Simulation summary

HSE06 hybrid DFT run on Ba2Al2O5 in P4/mmm, #123, at the lattice parameters of Ba2Sc2O5 finished: mean nearest-neighbor separation = 2.170 Å, ⟨dNN⟩ (Al site, 5-fold coordination) = 2.037 Å
r2SCAN meta-GGA run on high-pressure uranic oxide, [100]–[010] shear strain: +5.4% (remark: doubtful: two programs disagree under PBEsol) finished: mean nearest-neighbor separation = 1.931 Å, shortest U–neighbor distance in the first coordination shell = 1.833 Å, distance from U to its farthest first-shell neighbor = 1.872 Å
r2SCAN+D3(BJ) run on MoS2 in R-3m, on the lattice of NbS2 finished: mean nearest-neighbor separation = 2.442 Å, ⟨dNN⟩ (Mo site, 6-fold coordination) = 2.442 Å
r2SCAN meta-GGA run on W2Ta3Ni in P4/mmm, #123, [001]–[100] shear strain: +4.5% finished: mean nearest-neighbor separation = 2.679 Å, shortest W–neighbor distance in the first coordination shell = 2.596 Å, distance from W to its farthest first-shell neighbor = 2.815 Å
r2SCAN meta-GGA run on Al2AuZn3 in R-3m, on the lattice of Mg2AuZn3 finished: mean nearest-neighbor separation = 2.725 Å, ⟨dNN⟩ (Al site, 16-fold coordination) = 3.081 Å
r2SCAN+rVV10 run on FeGeO2 in P4/nmm, #129, at the lattice parameters of SnGeO2 finished: mean nearest-neighbor separation = 1.991 Å, ⟨dNN⟩ (Fe site, 4-fold coordination) = 1.958 Å
r2SCAN meta-GGA run on NbMo2CrN4 in P3m1, #156, at the lattice parameters of HfMo2CrN4 finished: mean nearest-neighbor separation = 2.160 Å
DFT (PBEsol) run on Mn3Pt in P-4m2, #115, +4.5% (100) biaxial strain, out-of-plane dimension fixed finished: mean nearest-neighbor separation = 2.616 Å, shortest Mn–neighbor distance in the first coordination shell = 2.603 Å, distance from Mn to its farthest first-shell neighbor = 2.824 Å
DFT (PBEsol) run on CrGeAl2 in I4/mmm, #139, [100]–[001] shear strain: +5.4% finished: mean nearest-neighbor separation = 2.642 Å, shortest Al–neighbor distance in the first coordination shell = 2.633 Å, distance from Al to its farthest first-shell neighbor = 2.848 Å
r2SCAN meta-GGA run on RuPd3Ge4 in Pm, +3% biaxial strain in the (001) plane, other dimensions held finished: mean nearest-neighbor separation = 2.509 Å, shortest Ru–neighbor distance in the first coordination shell = 2.460 Å, distance from Ru to its farthest first-shell neighbor = 2.630 Å
DFT (PBEsol) run on Na2ZnMnCl6 in R3, #146, at the lattice parameters of Na2CdMnCl6 finished: mean nearest-neighbor separation = 2.530 Å, ⟨dNN⟩ (Zn site, 6-fold coordination) = 2.516 Å
DFT (PBEsol) run on Cd2InSn in P21/m, #11, at the lattice parameters of Ag2InSn finished: mean nearest-neighbor separation = 2.929 Å, ⟨dNN⟩ (Cd site, 11-fold coordination) = 3.042 Å